Simulation summary

Compound	Symmetry	System	Functional	Polycrystalline shear modulus in the Voigt-Reuss-Hill approximation [GPa]	Hill-averaged Young's modulus [GPa]	Voigt-Reuss-Hill Poisson ratio ν_VRH	Longitudinal wave velocity of the polycrystalline aggregate [km s⁻¹]	Aggregate shear-wave velocity V_S [km s⁻¹]	Θ_D (elastic) [K]
ordered AgIn0.5Ga0.5O2	P2/c	2 + 2 superlattice	SevenNet-l3i5 (machine-learned potential)	33.73	92.41	0.370	4.859	2.210	308.1